Simulation summary

SCAN gives a neutral vacant S site (site 1 of 2) in trigonal Pt3S2Se4 (P3m1) (supercell size: 36 atoms, reference: pure elements) (remark: doubtful: it includes the strain energy of another functional's geometry) an E_form of 2.1 eV. MACE-MPA-0+D3(BJ) (machine-learned potential) gives a neutral H interstitial in tetragonal CsAgO (I4/mmm) (supercell size: 36 atoms, reference: pure elements) an E_form of -0.1 eV. DFT-PBE gives a neutral Nb antisite on the Ta site in hexagonal TaNbC2 (P-6m2) (supercell size: 36 atoms, reference: pure elements) an E_form of 0.1 eV. PET-OMat-S (machine-learned potential) predicts that a neutral vacant Si site in cubic NiSi2 (Fm-3m) (24-atom simulation cell, Ni-rich chemical potentials) has an E_form of 0.4 eV. SevenNet-l3i5 (machine-learned potential) gives a neutral F interstitial in rock-salt ScN (Fm-3m) (32-atom cell, Sc-rich) an E_form of 0.1 eV. PBE+D3 predicts that a neutral Sb antisite on the Ga site in rhombohedral In3GaSbP3 (R3m) (supercell size: 32 atoms, reference: pure elements) (remark: doubtful: it includes the strain energy of another functional's geometry) has an E_form of 1.6 eV. DFT-PBEsol gives a neutral vacant Cd site in trigonal CdTe (P3m1) (36-atom simulation cell, Cd-rich chemical potentials) an E_form of 2.4 eV. SevenNet-0 (machine-learned potential) gives a neutral Cu interstitial in tetragonal AgReO4 (I4_1/a) (supercell size: 24 atoms, reference: pure elements) an E_form of 1.3 eV.